At the r2SCAN level, an O atom (bonded to 2 In and 2 Zn; 3.00 Å from the defect) at interstitial H (charge +1; as a hydroxyl; nearest metals Zn at 2.6 Å, In at 2.6 Å, In at 2.7 Å, In at 2.7 Å and In at 2.8 Å) in amorphous In-Ga-Zn-O (In:Ga:Zn = 5:1:3) (remark: not checked against measurements; a learned potential made the glass; without the cell's charged background, about 0.2 eV higher per unit of positive charge; with the core hole its sign may differ) shows an initial-state O 1s binding-energy shift (relative to its element's mean in the defect-free film) of 0.39 eV and an initial-state O 1s binding-energy shift (relative to the same atom without the defect) of 0.11 eV. At the harmonic transition-state theory on RPBE//rev-vdW-DF2 level, the surface reaction SiH3N(CH3)2(a) → SiH2N(CH3)2(a) + H(a) on the Si termination of NbSi2(10-12) in the presence of 13.7 preadsorbed Si atoms per nm² (surface cell area 1.53 nm²) (remark: the surface itself rearranges; the layer has a lower arrangement that the search missed; the barrier may be too high, as the path starts above the reactants' lowest state; may be too fast, as any rise to the separated fragments isn't counted) shows a log10 of the forward rate constant in s⁻¹ (200 °C) of 6.1, a log10 of the forward rate constant in s⁻¹ (300 °C) of 7.4 and a log10 of the forward rate constant in s⁻¹ (400 °C) of 8.3. At the r2SCAN level, IrSi (iridium monosilicide) (Pnma) (isostructural with MnP, axes chosen so that b < a < c, pulled parallel to [010], only the axial stress nonzero) (remark: past the first instability in r2SCAN) shows a shortest Ir-Si distance (among the unstrained crystal's neighbours, at the highest stress) of 2.43 Å, a longest Ir-Si distance (among the unstrained crystal's neighbours, at the highest stress) of 2.78 Å, a shortest Si-Si distance (among the unstrained crystal's neighbours, at the highest stress) of 2.94 Å, a longest Si-Si distance (among the unstrained crystal's neighbours, at the highest stress) of 2.94 Å, a shortest Ir-Ir distance (among the unstrained crystal's neighbours, at the highest stress) of 2.74 Å and a longest Ir-Ir distance (among the unstrained crystal's neighbours, at the highest stress) of 2.74 Å. According to PBEsol on rescaled r2SCAN geometries, a free-standing (0001) slab, 0.39 nm thick, of Al3Ir (P63/mmc) (atomic layers: 3, termination: Al on Al/Ir (both surfaces), as-cut outer layer spacing: 1.32 Å, temperature: 300 K, current direction: [1-100]) (remark: not checked against measurements; very sensitive to the Fermi level; run without spin, though it may be magnetic) has a ballistic conductance per width (Fermi level shifted by -0.2 eV) of 2.31 G₀/nm, a ballistic conductance per width (Fermi level shifted by -0.1 eV) of 2.37 G₀/nm, a ballistic conductance per width (Fermi level shifted by +0.1 eV) of 5.57 G₀/nm and a ballistic conductance per width (Fermi level shifted by +0.2 eV) of 4.64 G₀/nm. According to HSE06-D3//r2SCAN+rVV10, SiHCl3 on the fluorinated (111) surface of bixbyite Y2O3 carrying 3.1 bridging F atoms per nm² (molecularly adsorbed at 0.52 per nm²) (remark: not checked against measurements; at best metastable, as a reacted form is lower in r2SCAN+rVV10) has an adsorption energy (negative if bound) of -2.20 eV. According to PBEsol on HSE06 geometries, silicon-site zinc in zinc-blende Si0.5Ge0.5 (an ordered alloy, charge 0, spin 1, about C3v symmetry, nucleus: Ge with 1 Zn at 2.37 Å and 3 Si at 2.39 Å, 3.99 Å from the atom with the most spin) (remark: probably depends on the cell's size; rough, as it's sensitive to the k-mesh; the isotropic part lacks core polarization) has an isotropic ⁷³Ge hyperfine coupling a of 1.85 MHz and an axial ⁷³Ge hyperfine coupling b (A∥ = a + 2b) of 0.31 MHz. According to optB88-vdW//rev-vdW-DF2, AlF3* → AlF2* + F* on Al/Ru-terminated RuAl(110) (remark: this method puts whole depositions too far uphill) has a reaction energy (each species adsorbed separately) of 0.43 eV. At the HSE06//r2SCAN+rVV10 level, the removal of one surface atom as H2O(g) on surface obtained by adsorbing 3.1 HCl per nm² on the bare (001) face of anatase TiO2 (1.28 nm² surface cell) (remark: not checked against measurements; a rebuilt layer, which a real surface needn't reach; an upper bound; the starting surface has a lower form) shows a removal energy (at the easiest site found, with any ligands taken from the surface) of 1.00 eV.